Computed values

Within CAM-B3LYP, C₂₀H₁₄MnO₁₀ (P-1) is found to have a calculated band gap of 5.63 eV.
Within MS2, Ga2AlAs3 (I-4m2) (+1.2% biaxial strain in the (001) plane) is found to have a calculated band gap of 1.24 eV.
Within HSE, GeIr₂LaSi (I4mm) is found to have a calculated band gap of 0.00 eV.
C₃Cl₃N₃ (C2/c) (under an applied pressure of 8 GPa) was studied in rMS-RPBEl, where its calculated band gap equals 3.57 eV.
Within GGA-PBEsol, Hg₃STe₂ (Imm2) (using the Cd₃STe₂ cell parameters) is found to have a calculated band gap of 0.00 eV.
Within HSE, AgAlHfPd (P-43m) is found to have a calculated band gap of 0.00 eV.
Within HSE, Mg2GeS4 (P-3m1) is found to have a calculated band gap of 2.85 eV.
Cr7Al (I4/mmm) was studied in r²SCAN, where its calculated band gap equals 0.00 eV.